Computed values

r2SCAN gives the scandium sulfide ScS2 (C2/m) an average distance from the Sc site to its 7 nearest neighbors of 2.659 Å.